1. bare monoclinic-phase HfO<sub>2</sub> (001) substrate, surface Hf atom (bonded to 6 O; 0.9 Å below the adsorbate-free surface's top heavy atom) beside reacted MeOH (split into CH3O (on Hf) and H (on O)), adsorbed at an areal density of 0.95/nm²: PBEsol ΔSCF on r2SCAN+rVV10 geometries (remark: its lab check passed, but had no case like this; the surface is metastable, as it has a lower form; its calibration, in a metal, may not carry over; other products may be lower; less sure for a transition metal in a compound) hafnium 4f7/2 ionisation energy referred to the adsorbate-free surface's vacuum level after calibration against a single measured line 21.88 eV